compound & space group & method & unscreened free-electron (Drude) plasma energy [eV] & minimum unscreened ħω_p over polarizations [eV] & lowest-energy plasmon [eV] & percentage of solar radiation absorbed by an opaque slab [%] & fraction of daylight transmitted by a 10-nm-thick film [%] & hyperbolic spectral bandwidth Δ(ħω) [eV] \\
\hline
CuZn$_{3}$ & Pmmn & r2SCAN & 9.13 & 8.91 & 12.45 & 25 & 17 & 0.00 \\